Simulation summary

Crystal; Symmetry; System; Method; Remark; Result
ZnWN2; P63/mmc; -; PET-OMAD-S (machine-learned potential); -; average volume per atom 10 A^3/atom
Cr8N; Fm-3m, cubic; -; HSE; -; calculated VBM–CBM gap 0.0 eV
RhPt2Al2; P-3m1, trigonal; -; LDA (VWN); -; electronic DOS in a window of about ±0.2 eV centered on the Fermi energy 0.219 states/eV per atom
TiNbZn2; P4/mmm, tetragonal; uniaxial strain ∥ [100]: -2%; HSE; -; average volume per atom 16 A^3/atom
NaH3N3C3O3Cl; R3m, rhombohedral; under biaxial strain of -2.25% in the (0001) plane; G0W0+BSE; doubtful: the step to a band edge, which was taken from another method's bands, may not hold here; energy of the first bright exciton 7.400 eV
Cd2I3Cl3; C2; +3% biaxial strain in the (001) plane; HSE; -; calculated VBM–CBM gap 3.4 eV
AlBAs2; P-4m2, tetragonal; uniaxial strain ∥ [001]: -1.6%; r²SCAN; -; "strain energy 2.384 meV per atom; applied uniaxial stress (σ > 0 for tension) -2.582 GPa"
CrGe; P213, cubic; +1.5% biaxial strain parallel to (001), zero out-of-plane strain; GGA-PBEsol; without LO-TO splitting; highest phonon wavenumber at q = 0 (without LO–TO splitting) 320 cm-1
wolframite InTaO4; P2/c; -; GGA-PBEsol; -; formation energy per atom -2.4 eV/atom
InGa2N2Sb; Cm, monoclinic; -; GGA-PBEsol; -; formation energy per atom 0.0 eV/atom
AlBiO3; C2/m, monoclinic; -; r2SCAN+D3(BJ); -; "average electronic part of the relative permittivity 4.995; n∞ (orientational average) 2.235"
CaAgSbO4; I-4, tetragonal; -; HSE; -; calculated VBM–CBM gap 2.9 eV
MgAl2B2O7; R32; -; PET-MAD-S 1.6 (machine-learned potential); -; "lowest optical phonon frequency at Γ (imaginary shown as negative) 61.83 cm-1; directionally averaged lattice thermal conductivity κL at 300 K 3.811 W/m·K; in-plane (⊥ c) lattice thermal conductivity at 300 K 3.568 W/m·K; lattice thermal conductivity parallel to c (300 K) 4.298 W/m·K; orientation-averaged phonon thermal conductivity at 300 K for isotopically pure material 3.823 W/m·K"
Ag3VS2Se2; Cmm2, orthorhombic; -; GGA-PBEsol; -; formation energy per atom -0.3 eV/atom
In5N2As2Sb; R3m; -; HSE; doubtful: it includes the strain energy of another functional's geometry; formation energy per atom 0.1 eV/atom
RbLiCdF6; P312; -; GGA-PBEsol; -; "G_VRH 8.21 GPa; polycrystalline Young's modulus (Hill) 22.18 GPa; second-order elastic constant C11 37.63 GPa; second-order elastic constant C12 24.60 GPa; second-order elastic constant C13 16.62 GPa; second-order elastic constant C33 33.72 GPa"